WC run on AgNi3SbSn2 in Cm, under 16 GPa finished: density of electronic states g(E) within roughly 0.2 eV on either side of the Fermi level = 0.406 states/eV per atom